DFT results

Q: What does DFT-r2SCAN give for Fe6Ni5Pt [Cmmm]?
A: The mean atoms-in-molecules (AIM) charge on Fe is 0.40 e, the mean atoms-in-molecules (AIM) charge on Ni is -0.26 e and the mean atoms-in-molecules (AIM) charge on Pt is -1.08 e.

Q: What does r²SCAN+rVV10 give for (I2)(AsF6) [C2/m]?
A: The mean atoms-in-molecules (AIM) charge on As is 3.26 e, the mean atoms-in-molecules (AIM) charge on I is 0.48 e and the mean atoms-in-molecules (AIM) charge on F is -0.70 e.

Q: What does DFT-r2SCAN give for ScZr2Co [Pnma]?
A: The mean atoms-in-molecules (AIM) charge on Sc is 1.34 e, the mean atoms-in-molecules (AIM) charge on Zr is 0.45 e and the mean atoms-in-molecules (AIM) charge on Co is -2.24 e.

Task: estimate the DFT-r2SCAN result for Sc6PdIn3 [P21/m].
Answer: mean atoms-in-molecules (AIM) charge on Sc 1.30 e, mean atoms-in-molecules (AIM) charge on Pd -2.65 e and mean atoms-in-molecules (AIM) charge on In -1.71 e

Q: What does DFT-r2SCAN give for KSr2Nb3O9 [P-3m1]?
A: The mean atoms-in-molecules (AIM) charge on K is 0.83 e, the mean atoms-in-molecules (AIM) charge on Sr is 1.64 e, the mean atoms-in-molecules (AIM) charge on Nb is 2.62 e and the mean atoms-in-molecules (AIM) charge on O is -1.33 e.

Q: What does DFT-r2SCAN give for Ag2Zn8Al [C2/m]?
A: The mean atoms-in-molecules (AIM) charge on Ag is -0.28 e, the mean atoms-in-molecules (AIM) charge on Zn is -0.03 e and the mean atoms-in-molecules (AIM) charge on Al is 0.79 e.

Q: What does r²SCAN+U give for KPbNpCl6 [P-31c]?
A: The mean atoms-in-molecules (AIM) charge on K is 0.89 e, the mean atoms-in-molecules (AIM) charge on Pb is 1.35 e, the mean atoms-in-molecules (AIM) charge on Np is 2.11 e and the mean atoms-in-molecules (AIM) charge on Cl is -0.72 e.

Q: What does DFT-r2SCAN give for ScNi4P3 [P4/mmm]?
A: The mean atoms-in-molecules (AIM) charge on Sc is 1.62 e, the mean atoms-in-molecules (AIM) charge on Ni is 0.07 e and the mean atoms-in-molecules (AIM) charge on P is -0.64 e.